Ca₂Mg₄Zn, film, in (0001) orientation,, about 15 Å thick (on the ordered crystal's own axes), with Ag for the outermost Mg | GGA-PBEsol (remark: doubtful) | density of states within about 0.2 eV of the Fermi level: 0.605 states/eV per atom
FeHf₃Pt₁₂ (P4/mmm, #123) | PBEsol+DMFT | largest lasting moment of a d shell in the paramagnet: 3.130 μB | largest instantaneous moment of a d shell: 3.229 μB
δ-tungsten carbide, point defect Se_C, 1 in 18 | r2SCAN meta-GGA | substitution energy: 3.48 eV
corundum-type indium(III) oxide, point defect Li_In, 6.25% Li | HISS (remark: doubtful: the cell isn't fully relaxed) | calculated widest gap near the Fermi level: 1.713 eV | calculated gap between filled and empty levels: 0.930 eV | net spin moment of the cell: 2 μB | largest spin moment on one atom: 0.611 μB [observed: undoped In2O3 (corundum (α), R-3c): optical gap = 3.7 eV]
C40 CrSi2 (P6222), Te substituting for Cr, 1 in 9 | sX-LDA | calculated widest gap near the Fermi level: 0.327 eV | calculated gap between filled and empty levels: 0.327 eV [observed: undoped CrSi2 (P6222): band gap = 0.34 eV (300 K, bulk sample)]
YB2C (Pbam) | r2SCAN meta-GGA | lattice constant a: 6.730 Å | lattice constant b: 6.840 Å | lattice constant c: 3.740 Å
Cd₃LiO₄Rb(010) surface (Cm, #8), 7.3 Å film | r2SCAN meta-GGA | electron affinity: 3.37 eV
cobalt sesquiselenide, film, in (0001) orientation,, about 10 Å thick, with Fe for the outermost Co | GGA-PBEsol (remark: doubtful: the cells may differ in a second way, such as a distortion that only some of them made, so their differences needn't come from the stated change) | density of states within about 0.2 eV of the Fermi level: 0.683 states/eV per atom
AgCuHgSnS4 (I-4), Bi substituting for Sn, 1 in 4 | MS-B86bl | calculated widest gap near the Fermi level: 0.250 eV | calculated gap between filled and empty levels: 0.000 eV
LaHfGe3 (P63/mmc), neutral He interstitial, 30-atom cell, from the pure elements | r2SCAN meta-GGA | formation energy: 2.37 eV
Ba₂O₂S₂Si (P2₁/m, #11), point defect As_S (5-fold site), 1 in 8 | r2SCAN meta-GGA | net spin moment of the cell: 1 μB | largest spin moment on one atom: 0.367 μB
GeIn₂N₄Zn(100) surface (I4̄2m, #121), 11.9 Å film | GGA-PBEsol | surface energy: 2.40 J/m²
barium tin oxide (R3̄, #148), neutral point defect v_O, 40-atom cell | HSE06 hybrid DFT | calculated widest gap near the Fermi level: 2.869 eV | calculated gap between filled and empty levels: 2.869 eV [observed: undoped BaSnO3 (perovskite, Pm-3m): band gap = 3.1 eV]
SnTi₂ (I4/mmm, #139) | r2SCAN+D3(BJ) | density of states within about 0.4 eV of the Fermi level: 0.914 states/eV per atom
MnPdS₂(112̄0) surface (R3̄m, #166), 6.2 Å film | r2SCAN meta-GGA | mean distance to the nearest neighbour: 2.291 Å | distance between the film's outermost nuclei: 5.151 Å | shortest distance between two atoms: 2.256 Å
3R delafossite CuO₂Y(101̄0) surface, 4.1 Å film | GGA-PBEsol | surface energy: 2.02 J/m²
Au₂CaSr₂ (P4/mbm, #127), point defect Cd_Ca, 1 in 6 | r2SCAN meta-GGA | density of states within about 0.4 eV of the Fermi level: 0.575 states/eV per atom
C₆CrTa₅ (P1̄, #2), neutral point defect Cᵢ, 36-atom cell | HSE06 hybrid DFT | density of states within about 0.4 eV of the Fermi level: 0.218 states/eV per atom | spin polarisation near the Fermi level: -2.26 % | net spin moment of the cell: 7.335 μB | largest spin moment on one atom: 2.588 μB
Fe₄Ge₅Si₃ (C2, #5) | GGA-PBEsol | shear modulus (Hill average): 66.32 GPa | Young's modulus (Hill average): 171.5 GPa | highest zone-centre vibration of the computed cell: 459.3 cm⁻¹ | energy of mixing from FeGe2 and FeSi2 in the P42/mnm structure: 14.36 meV/atom | Poisson's ratio (Hill average): 0.293 | longitudinal speed of sound in a polycrystal: 6.155 km/s
CTe₂Y₄ (C2/m, #12) | r2SCAN meta-GGA (remark: doubtful: the average over energy may be far from the value at the Fermi level itself, and can even change the other way) | density of states within about 0.2 eV of the Fermi level: 0.523 states/eV per atom
TaWN (P4/nmm), Nb substituting for Ta, 1 in 8 | GGA-PBEsol | density of states within about 0.4 eV of the Fermi level: 0.273 states/eV per atom
IrPtSi₂Sr₂ (P4̄m2, #115) | PET-MAD-S 1.6 (machine-learned potential) | volume: 25.7 Å³ per atom
Al₃As₃GaP (Cm, #8) | r2SCAN0 | calculated band gap: 2.83 eV
InGa4AlSb6 (Pm) | GGA-PBEsol | calculated gap between filled and empty levels: 0.000 eV